- AlBP2, Si substituting for Al in a sheet, 1 in 8: PBE0@PBE ionization potential 4.2 eV